1. Ce2PuO4Te (space group P4/mmm, tetragonal): r²SCAN+U L* 56, CIELAB a* -2, b* coordinate in CIELAB colour space 2, C* 2
2. Cs3ReCl2F6 (space group C2/m, monoclinic): r2SCAN meta-GGA valence-band hole effective mass at an angle of 2° to the reciprocal axis c* 17 m_e
3. C10H14Br2Ru (space group P-1, triclinic): r²SCAN+rVV10 calculated min. direct gap 2.41 eV
4. Li2TlAg3Br6 (space group C2/m, monoclinic): r²SCAN+rVV10 volume per atom 25.5 Å³ per atom